| Crystal | Functional | Remark | n-type SBH [eV] | p-type SBH [eV] |
|---|---|---|---|---|
| magnesium oxide (100) with a MnPd(001) overlayer | r²SCAN+rVV10 with HSE06 band edges | this method failed a lab check: a barrier's change between two metals on one substrate | 1.64 | 5.05 |